Calculated properties

- Ca6ThO8 (space group Fm-3m): r2SCAN magnetization M 0.00 Bohr magnetons per atom
- SiTe (space group Cmc2_1), carriers: electrons, per-atom: 0.02: r2SCAN r2SCAN-calculated critical temperature for superconductivity at an electron doping level of 0.02 per atom 0.5 K, superconducting Tc from an anisotropic r2SCAN calculation with 0.02 extra electrons/atom 0.7 K, EPC constant λ at an n-type doping level of 0.02 electrons/atom (r2SCAN) 0.42, Allen-Dynes logarithmic average frequency ωln for n-type doping of 0.02 carriers per atom, calculated with r2SCAN 8.6 meV
- PtTeBr2 (space group P-1): AMSET (on HSE06's bands) photodiode electron mobility μn 36.9 cm²/Vs, photodiode hole mobility μh 11.4 cm²/Vs
- ZnP (space group Pbca): r2SCAN ΔHf -0.25 eV per atom
- ZnMnSnO4 (space group P4122), temperature: 300: Boltzmann equation in PET-OMat, on a structure that the potential relaxed and DFT didn't mode-averaged relative phonon linewidth ⟨Γ/ω⟩ (MLFF + BTE, 300 K) 1.97 %, off-diagonal share of the lattice thermal conductivity at room temperature in an MLIP-based BTE calculation 4.87 %, four-phonon scattering fraction for heat-carrying phonons at room temperature (BTE, MLIP) 4.8 %, phonon mean free path at 50% cumulative lattice thermal conductivity at room temperature (BTE, machine-learning potential) 102.5 nm
- ZrNbTc (space group P4/nmm): r2SCAN magnetization M 0.00 Bohr magnetons per atom
- AgCdAlTe3 (space group C222_1): HSE06 magnetization M 0.00 Bohr magnetons per atom
- InAlO2 (space group Pna21): r2SCAN+rVV10 density ρ 4.55 g/cc, E_hull (compound itself excluded from the hull) 209 meV atom⁻¹, cohesion energy 5.32 eV per atom
- ZnSO3 (space group Pnma): r2SCAN modulus of elasticity in shear 46 GPa, Young's modulus 119 GPa
- (11-3) CsAuCl4 surface (space group C2/c): r2SCAN+rVV10 E_surf 0.19 J m⁻²
- Nb4AlC2 (space group P6_3/mmc): r2SCAN, from the Fermi surface average plasma frequency 3.55 eV
- Zr4TlC3 (space group P6_3/mmc): r2SCAN ΔHf -0.90 eV per atom
- Ba3NbAs3O (space group Pnma): r2SCAN magnetization M 0.00 Bohr magnetons per atom
- AgCdCr4Se8 (space group F-43m): r2SCAN bulk modulus B0 72 GPa
- BaPt2O6 (space group P-31m): r2SCAN bulk modulus B0 96 GPa
- Ca2Al3Sn (space group Cm): r2SCAN modulus of elasticity in shear 29 GPa, Young's modulus 73 GPa